Relaxed structures from a DFT study of Bi on Si's site at the perfect screw dislocation in Si (Fd-3m)

They can include metastable forms and reference structures, such as a clean host or a free molecule. Learned potentials proposed many of the starting structures, and made any amorphous part.

The defect in the dipole's cell (BiSi575, charge +1), relaxed in r2SCAN:
576
Lattice="20.3435 -18.8596 1.9249 19.8426 18.8596 -1.9245 0 0 15.3992" pbc="T T T"
Si 28.89 9.817 -0.955
Si 13.289 8.955 -0.685
Si 26.655 9.079 -0.734
Si 13.281 6.602 -0.624
Si 15.506 9.769 -0.55
Si 24.412 13.012 -0.574
Si 17.762 5.876 -0.461
Si 24.436 5.929 -0.533
Si 19.98 6.684 -0.451
Si 19.973 9.04 -0.492
Si 22.194 9.846 -0.535
Si 15.508 12.127 -0.516
Si 22.189 12.204 -0.483
Si 17.726 12.932 -0.441
Si 17.788 3.522 -0.323
Si 17.705 15.286 -0.308
Si 19.916 16.105 -0.289
Si 13.567 -0.454 0.047
Si 15.73 0.362 -0.032
Si 39.08 0.389 0.016
Si 19.861 18.456 -0.037
Si 5.599 0.441 0.081
Si 24.638 -3.507 0.393
Si 13.502 -2.812 0.358
Si 28.75 0.563 0.383
Si 5.487 2.785 0.358
Si 34.54 3.482 0.399
Si 26.859 -2.699 0.539
Si 32.32 2.67 0.536
Si 11.318 -3.702 0.643
Si 7.719 3.507 0.607
Si 11.306 -6.02 0.718
Si 7.711 5.881 0.703
Si 29.146 -6.677 0.841
Si 30.015 6.675 0.848
Si 30.022 9.034 0.921
Si 9.055 -6.684 1.044
Si 9.926 6.647 1.05
Si 9.927 9.01 0.971
Si 31.368 -5.935 1.2
Si 27.748 3.691 1.245
Si 27.762 6.011 1.168
Si 12.165 9.745 1.198
Si 25.543 9.855 1.237
Si 31.371 -3.568 1.31
Si 12.203 2.675 1.349
Si 14.411 5.838 1.346
Si 25.544 12.218 1.3
Si 6.764 -2.664 1.378
Si 16.631 6.644 1.439
Si 23.32 6.711 1.402
Si 16.628 9 1.391
Si 23.317 9.068 1.372
Si 18.848 9.805 1.433
Si 14.386 12.905 1.4
Si 4.545 -3.485 1.501
Si 33.595 -2.81 1.542
Si 25.563 2.795 1.526
Si 14.424 3.482 1.491
Si 21.101 5.905 1.48
Si 18.842 12.16 1.478
Si 21.058 12.968 1.466
Si 10.284 -0.55 1.601
Si 18.91 2.736 1.635
Si 21.121 3.549 1.612
Si 21.032 15.321 1.607
Si 25.489 0.434 1.832
Si 33.53 -0.467 1.861
Si 23.325 -0.383 1.912
Si 2.205 0.418 1.91
Si 12.402 0.352 1.881
Si 18.979 0.386 1.898
Si 35.738 0.364 1.932
Si 16.775 -0.432 1.951
Si 6.678 -0.339 2.027
Si 19.165 -16.119 2.184
Si 21.375 -15.303 2.203
Si 21.273 -3.541 2.205
Si 16.829 -2.784 2.183
Si 21.351 -12.949 2.333
Si 19.087 -6.7 2.337
Si 21.305 -5.894 2.347
Si 14.617 -3.589 2.288
Si 23.482 -2.724 2.251
Si 35.668 2.708 2.273
Si 4.364 3.575 2.285
Si 16.888 -12.215 2.375
Si 23.569 -12.147 2.408
Si 16.877 -9.858 2.424
Si 23.566 -9.79 2.439
Si 19.099 -9.055 2.381
Si 14.631 -5.943 2.419
Si 14.665 -13.016 2.468
Si 25.789 -6.63 2.512
Si 10.153 -2.773 2.51
Si 12.414 -9.087 2.624
Si 25.786 -8.985 2.577
Si 12.416 -6.739 2.63
Si 28.038 -3.499 2.581
Si 31.154 3.495 2.573
Si 28.026 -5.867 2.701
Si 8.814 2.866 2.654
Si 31.153 5.859 2.7
Si 8.711 0.561 2.931
Si 28.775 0.587 2.873
Si 28.892 9.833 2.9
Si 7.934 -5.865 3.035
Si 11.06 5.845 3.043
Si 32.518 -6.767 3.121
Si 28.901 2.895 3.096
Si 26.655 6.727 3.15
Si 26.66 9.083 3.141
Si 7.946 -3.497 3.154
Si 30.245 -2.776 3.227
Si 11.061 3.479 3.182
Si 13.286 6.624 3.231
Si 13.284 8.983 3.168
Si 24.434 5.937 3.324
Si 15.507 9.775 3.301
Si 22.191 9.84 3.312
Si 15.504 12.131 3.335
Si 24.408 13.002 3.264
Si 24.446 3.582 3.447
Si 17.755 5.869 3.387
Si 19.974 6.678 3.395
Si 19.971 9.034 3.355
Si 22.188 12.197 3.364
Si 17.722 12.937 3.411
Si 34.722 -3.6 3.458
Si 3.397 -2.717 3.483
Si 15.562 2.696 3.473
Si 17.776 3.513 3.523
Si 17.701 15.293 3.545
Si 36.933 -2.788 3.559
Si 22.237 2.77 3.557
Si 19.911 16.107 3.567
Si 26.742 -0.343 3.716
Si 3.247 -0.377 3.823
Si 36.896 -0.435 3.803
Si 15.6 0.354 3.826
Si 22.273 0.419 3.819
Si 39.097 0.386 3.844
Si 19.846 18.457 3.835
Si 13.376 -0.46 3.928
Si 20.088 -0.403 3.851
Si 5.411 0.436 3.899
Si 32.505 0.362 3.873
Si 22.498 -16.092 4.102
Si 18.041 -15.341 4.143
Si 17.946 -3.57 4.123
Si 20.156 -2.754 4.099
Si 30.386 -0.551 4.135
Si 24.629 -3.49 4.237
Si 13.489 -2.803 4.207
Si 5.475 2.794 4.21
Si 18.012 -12.985 4.279
Si 24.689 -12.932 4.335
Si 20.231 -12.178 4.268
Si 20.222 -9.821 4.308
Si 22.444 -9.018 4.349
Si 15.754 -6.725 4.331
Si 22.435 -6.66 4.297
Si 17.971 -5.924 4.255
Si 34.526 3.492 4.256
Si 13.542 -12.236 4.438
Si 15.758 -9.081 4.365
Si 24.658 -5.852 4.392
Si 26.848 -2.669 4.354
Si 32.305 2.687 4.397
Si 26.912 -12.152 4.506
Si 13.54 -9.884 4.502
Si 26.911 -9.798 4.518
Si 11.257 -3.525 4.457
Si 7.659 3.683 4.494
Si 11.265 -5.899 4.554
Si 7.671 6.001 4.568
Si 29.148 -6.692 4.69
Si 30.016 6.662 4.689
Si 29.141 -9.05 4.765
Si 9.931 9.018 4.82
Si 30.019 9.024 4.765
Si 9.05 -6.664 4.902
Si 9.923 6.661 4.894
Si 31.4 -6.029 5.02
Si 27.794 5.913 5.031
Si 31.414 -3.708 5.09
Si 27.79 3.546 5.121
Si 12.163 9.76 5.066
Si 25.527 9.881 5.084
Si 6.773 -2.696 5.199
Si 12.213 2.647 5.227
Si 14.411 5.827 5.195
Si 16.629 8.997 5.24
Si 23.311 9.071 5.223
Si 25.53 12.232 5.153
Si 4.552 -3.501 5.338
Si 14.433 3.466 5.346
Si 21.093 5.91 5.329
Si 16.632 6.638 5.29
Si 23.31 6.714 5.252
Si 18.85 9.804 5.282
Si 18.846 12.161 5.325
Si 14.386 12.908 5.255
Si 21.065 12.971 5.314
Si 33.598 -2.814 5.382
Si 25.567 2.795 5.373
Si 8.692 0.531 5.452
Si 18.901 2.737 5.481
Si 21.111 3.555 5.457
Si 21.043 15.328 5.453
Si 25.645 0.447 5.641
Si 33.668 -0.456 5.703
Si 6.574 -0.372 5.733
Si 23.431 -0.374 5.748
Si 18.955 0.385 5.722
Si 16.769 -0.436 5.753
Si 2.206 0.416 5.808
Si 35.834 0.362 5.777
Si 12.3 0.322 5.876
Si 19.172 -16.124 6.029
Si 21.382 -15.313 6.05
Si 16.821 -2.785 6.024
Si 14.612 -3.594 6.133
Si 21.279 -3.533 6.058
Si 23.492 -2.717 6.104
Si 35.68 2.703 6.111
Si 4.362 3.573 6.141
Si 21.356 -12.957 6.181
Si 16.886 -12.209 6.227
Si 19.099 -9.051 6.233
Si 19.09 -6.695 6.19
Si 21.309 -5.888 6.198
Si 14.664 -13.01 6.327
Si 23.575 -12.156 6.257
Si 16.878 -9.853 6.276
Si 23.565 -9.8 6.288
Si 14.63 -5.948 6.26
Si 12.408 -9.085 6.445
Si 25.792 -9.02 6.419
Si 12.407 -6.729 6.432
Si 25.782 -6.658 6.354
Si 28.002 -3.512 6.393
Si 8.823 2.753 6.361
Si 31.123 3.491 6.434
Si 28.008 -5.878 6.54
Si 10.163 -2.882 6.504
Si 31.135 5.86 6.554
Si 30.364 -0.585 6.652
Si 28.889 9.82 6.745
Si 10.267 -0.577 6.781
Si 7.918 -5.86 6.894
Si 30.247 -2.892 6.923
Si 11.043 5.842 6.886
Si 32.513 -6.748 6.997
Si 7.916 -3.496 7.034
Si 11.03 3.475 7.005
Si 26.641 6.748 6.952
Si 13.287 8.96 7.012
Si 26.651 9.091 6.964
Si 28.901 2.793 7.05
Si 13.28 6.605 7.075
Si 15.505 9.769 7.15
Si 24.412 13.011 7.127
Si 17.763 5.876 7.24
Si 24.432 5.936 7.165
Si 19.98 6.684 7.25
Si 19.974 9.04 7.209
Si 22.195 9.846 7.166
Si 15.507 12.127 7.183
Si 22.19 12.204 7.218
Si 34.716 -3.596 7.303
Si 3.417 -2.72 7.326
Si 15.58 2.704 7.332
Si 24.438 3.582 7.29
Si 17.724 12.932 7.259
Si 36.926 -2.786 7.415
Si 22.228 2.771 7.397
Si 17.789 3.522 7.378
Si 17.705 15.286 7.39
Si 19.915 16.105 7.411
Si 32.39 0.33 7.568
Si 22.258 0.418 7.62
Si 13.568 -0.453 7.747
Si 3.376 -0.376 7.683
Si 20.06 -0.404 7.677
Si 26.619 -0.383 7.67
Si 36.891 -0.436 7.681
Si 15.732 0.363 7.67
Si 39.076 0.388 7.71
Si 19.855 18.456 7.66
Si 5.6 0.441 7.782
Si 20.147 -2.753 7.945
Si 28.73 0.556 7.877
Si 22.494 -16.091 7.963
Si 18.047 -15.337 7.986
Si 17.937 -3.566 7.97
Si 18.015 -12.984 8.125
Si 20.233 -12.179 8.113
Si 22.431 -6.667 8.145
Si 17.964 -5.921 8.104
Si 24.626 -3.512 8.086
Si 13.503 -2.811 8.058
Si 5.488 2.785 8.059
Si 34.528 3.475 8.09
Si 24.691 -12.932 8.194
Si 20.222 -9.825 8.155
Si 15.752 -9.08 8.215
Si 22.442 -9.023 8.196
Si 15.744 -6.724 8.183
Si 24.653 -5.87 8.236
Si 26.845 -2.705 8.213
Si 32.306 2.654 8.209
Si 13.526 -12.226 8.289
Si 13.524 -9.862 8.349
Si 11.318 -3.7 8.343
Si 7.72 3.507 8.307
Si 26.906 -12.134 8.404
Si 26.907 -9.784 8.394
Si 11.307 -6.019 8.418
Si 7.711 5.881 8.402
Si 29.143 -6.683 8.532
Si 30.014 6.677 8.545
Si 29.144 -9.046 8.615
Si 30.022 9.036 8.621
Si 9.055 -6.681 8.744
Si 9.927 6.648 8.75
Si 9.927 9.011 8.67
Si 31.368 -5.94 8.874
Si 31.379 -3.571 8.931
Si 27.734 3.72 8.922
Si 27.755 6.033 8.859
Si 12.163 9.751 8.894
Si 25.544 9.855 8.942
Si 12.204 2.676 9.049
Si 14.41 5.841 9.046
Si 25.545 12.218 9.003
Si 6.764 -2.664 9.079
Si 16.632 6.644 9.139
Si 23.32 6.711 9.104
Si 16.627 9 9.091
Si 23.317 9.068 9.074
Si 18.847 9.806 9.133
Si 14.383 12.907 9.097
Si 4.546 -3.486 9.202
Si 33.593 -2.81 9.234
Si 25.555 2.805 9.217
Si 14.424 3.484 9.191
Si 21.102 5.905 9.182
Si 18.84 12.161 9.178
Si 21.058 12.968 9.166
Si 10.285 -0.55 9.302
Si 18.912 2.736 9.337
Si 21.122 3.55 9.313
Si 21.031 15.321 9.307
Si 33.51 -0.459 9.488
Si 25.45 0.44 9.5
Si 23.296 -0.385 9.599
Si 2.201 0.417 9.609
Si 12.403 0.353 9.582
Si 18.981 0.386 9.602
Si 35.728 0.365 9.607
Si 16.776 -0.432 9.653
Si 6.678 -0.34 9.728
Si 19.164 -16.121 9.881
Si 21.374 -15.306 9.902
Si 21.27 -3.542 9.904
Si 16.829 -2.784 9.884
Si 23.478 -2.724 9.946
Si 21.349 -12.952 10.032
Si 19.085 -6.701 10.036
Si 21.303 -5.896 10.046
Si 14.618 -3.588 9.989
Si 35.665 2.711 9.962
Si 4.363 3.573 9.985
Si 16.884 -12.218 10.073
Si 23.566 -12.153 10.107
Si 16.875 -9.86 10.123
Si 23.56 -9.797 10.138
Si 19.097 -9.057 10.08
Si 14.631 -5.942 10.119
Si 14.659 -13.021 10.164
Si 25.773 -6.648 10.209
Si 10.154 -2.773 10.211
Si 12.414 -9.086 10.322
Si 25.779 -8.999 10.276
Si 12.416 -6.739 10.329
Si 27.989 -3.542 10.258
Si 28.598 0.668 10.334
Si 31.152 3.483 10.251
Si 28.01 -5.902 10.397
Si 8.814 2.867 10.354
Si 31.15 5.851 10.395
Si 8.711 0.561 10.631
Si 28.893 9.83 10.601
Si 7.935 -5.865 10.736
Si 11.06 5.846 10.743
Si 32.513 -6.757 10.813
Si 28.886 2.92 10.768
Si 26.662 9.078 10.846
Si 7.947 -3.497 10.855
Si 30.225 -2.99 10.875
Si 11.061 3.48 10.882
Si 13.285 6.629 10.931
Si 26.66 6.72 10.857
Si 13.281 8.99 10.868
Si 24.437 5.935 11.026
Si 15.506 9.777 11
Si 22.191 9.839 11.013
Si 15.501 12.134 11.034
Si 24.408 13.001 10.966
Si 24.451 3.58 11.149
Si 17.756 5.868 11.087
Si 19.975 6.678 11.096
Si 19.971 9.034 11.056
Si 22.188 12.196 11.064
Si 17.719 12.939 11.11
Si 34.719 -3.596 11.152
Si 3.396 -2.718 11.184
Si 15.563 2.696 11.173
Si 17.778 3.512 11.224
Si 17.698 15.296 11.245
Si 36.93 -2.786 11.256
Si 22.241 2.769 11.259
Si 19.908 16.108 11.266
Si 26.694 -0.345 11.374
Si 3.245 -0.378 11.522
Si 36.88 -0.433 11.493
Si 15.602 0.354 11.528
Si 22.283 0.419 11.526
Si 39.087 0.386 11.54
Si 19.839 18.458 11.533
Si 13.378 -0.46 11.629
Si 20.094 -0.403 11.556
Si 5.409 0.436 11.599
Si 32.695 0.456 11.556
Si 22.497 -16.094 11.802
Si 18.04 -15.34 11.838
Si 17.948 -3.57 11.824
Si 20.159 -2.754 11.801
Si 24.629 -3.488 11.934
Si 13.489 -2.804 11.907
Bi 30.307 -0.512 11.923
Si 5.474 2.794 11.91
Si 18.011 -12.983 11.976
Si 24.688 -12.933 12.035
Si 20.231 -12.178 11.966
Si 20.221 -9.821 12.007
Si 22.444 -9.018 12.049
Si 15.754 -6.725 12.031
Si 22.435 -6.658 11.996
Si 17.972 -5.924 11.955
Si 26.852 -2.667 12.045
Si 34.551 3.522 11.952
Si 13.54 -12.239 12.135
Si 15.758 -9.082 12.064
Si 24.659 -5.852 12.091
Si 32.33 2.74 12.091
Si 26.911 -12.155 12.206
Si 13.538 -9.886 12.2
Si 26.909 -9.801 12.218
Si 11.258 -3.526 12.157
Si 7.659 3.683 12.194
Si 11.266 -5.9 12.254
Si 7.67 6.001 12.269
Si 29.145 -6.698 12.393
Si 30.02 6.652 12.39
Si 29.14 -9.055 12.466
Si 9.931 9.018 12.524
Si 30.02 9.017 12.465
Si 9.051 -6.666 12.603
Si 9.923 6.661 12.596
Si 31.403 -6.054 12.734
Si 27.804 5.889 12.735
Si 31.42 -3.736 12.811
Si 27.806 3.512 12.837
Si 12.163 9.76 12.774
Si 25.53 9.876 12.788
Si 6.773 -2.696 12.899
Si 12.213 2.647 12.926
Si 14.41 5.828 12.893
Si 16.628 8.998 12.939
Si 23.312 9.068 12.924
Si 25.531 12.229 12.855
Si 4.552 -3.502 13.039
Si 14.432 3.466 13.044
Si 21.095 5.908 13.03
Si 16.631 6.639 12.989
Si 23.313 6.711 12.954
Si 18.849 9.805 12.981
Si 18.845 12.162 13.023
Si 14.386 12.909 12.956
Si 21.064 12.972 13.013
Si 33.599 -2.816 13.08
Si 25.574 2.791 13.077
Si 8.691 0.531 13.151
Si 18.904 2.736 13.182
Si 21.115 3.553 13.16
Si 21.042 15.329 13.152
Si 33.691 -0.459 13.428
Si 6.573 -0.373 13.432
Si 18.962 0.385 13.427
Si 25.68 0.448 13.352
Si 16.774 -0.436 13.455
Si 23.455 -0.374 13.455
Si 2.201 0.416 13.506
Si 35.853 0.365 13.491
Si 12.299 0.322 13.575
Si 19.168 -16.123 13.727
Si 21.38 -15.313 13.748
Si 16.822 -2.786 13.724
Si 14.613 -3.595 13.833
Si 21.286 -3.53 13.759
Si 23.503 -2.715 13.809
Si 35.682 2.708 13.813
Si 4.36 3.574 13.84
Si 21.355 -12.957 13.88
Si 16.897 -12.197 13.926
Si 19.104 -9.045 13.933
Si 19.093 -6.69 13.89
Si 21.313 -5.885 13.899
Si 14.676 -12.988 14.026
Si 23.575 -12.155 13.957
Si 16.883 -9.844 13.976
Si 23.565 -9.799 13.988
Si 14.63 -5.949 13.96
Si 12.408 -9.088 14.145
Si 25.793 -9.018 14.12
Si 12.407 -6.731 14.131
Si 25.784 -6.655 14.055
Si 27.998 -3.507 14.106
Si 8.822 2.753 14.061
Si 31.137 3.485 14.149
Si 28.011 -5.876 14.243
Si 10.163 -2.883 14.203
Si 31.141 5.857 14.258
Si 10.265 -0.578 14.48
Si 7.918 -5.861 14.594
Si 11.043 5.841 14.586
Si 32.513 -6.749 14.718
Si 7.916 -3.497 14.733
Si 30.253 -2.95 14.671
Si 30.417 -0.64 14.732
Si 11.03 3.474 14.704
Si 26.65 6.73 14.657
Si 28.926 2.755 14.781
Si 34.714 -3.594 15.009
Si 3.415 -2.718 15.025
Si 15.579 2.703 15.03
Si 24.445 3.574 14.997
Si 36.925 -2.784 15.116
Si 22.234 2.768 15.1
Si 32.47 0.344 15.334
Si 22.28 0.415 15.329
Si 3.375 -0.375 15.38
Si 20.074 -0.403 15.38
Si 26.661 -0.379 15.402
Si 36.897 -0.435 15.399
Si 20.151 -2.753 15.646
Si 22.492 -16.09 15.662
Si 18.049 -15.335 15.687
Si 17.94 -3.564 15.67
Si 18.018 -12.98 15.825
Si 20.236 -12.177 15.813
Si 22.436 -6.664 15.847
Si 17.965 -5.92 15.805
Si 24.691 -12.93 15.894
Si 20.225 -9.822 15.855
Si 15.754 -9.079 15.916
Si 22.445 -9.02 15.897
Si 15.745 -6.722 15.883
Si 24.659 -5.865 15.939
Si 13.531 -12.224 15.992
Si 26.906 -12.132 16.104
Si 13.525 -9.86 16.05
Si 26.908 -9.781 16.096
Si 29.145 -9.042 16.317
